Simulation summary

- trigonal In3B3N5As in P3m1: PET-OMAD-S (machine-learned potential) formation energy 0.16 eV/atom
- CoRuSi2 in P4mm: DFT (PBE) (remark: doubtful: it includes the strain energy of another functional's geometry) formation energy -0.42 eV/atom
- rhombohedral Pb2SSe in R-3m: DFT (PBE) formation energy -0.55 eV/atom
- monoclinic ZrO2 (zirconia) in C2/m: optB88-vdW formation energy -3.78 eV/atom; vs measured: ZrO2 (monoclinic, P21/c): formation enthalpy -1094.8 kJ/mol (298 K)